DFT results

| compound | space group | case | method | result |
|---|---|---|---|---|
| RhCo4 | I4/m | - | PET-OMat-S (machine-learned potential) | average volume per atom 11.7 Å³/atom |
| zinc-blende gallium antimonide | - | Ge at the Ga position (GeGa), x_Ge = 12.5% | GGA-PBEsol | unit cell dimension a 6.148 Å; avg. dopant–NN distance (4 neighbors) 2.713 Å; relative change in volume per atom 1.693 % |